DFT results

| compound | system | functional | mean Ga-O bond length [Å] | mean Ga-N bond length [Å] | shortest intermolecular H-H contact [Å] | shortest intermolecular C-H contact [Å] | shortest intermolecular C-C contact [Å] |
|---|---|---|---|---|---|---|---|
| solid Ga2(C8H5F3NO)2(OtBu)4 (C8H5F3NO has SMILES [O-]C(=Cc1ccccn1)C(F)(F)F) | molecular crystal, space group P21/c, 4 formula units per primitive cell, hypothetical packing copied from the Al analogue | rev-vdW-DF2 | 1.929 | 2.121 | 2.14 | 2.73 | 3.38 |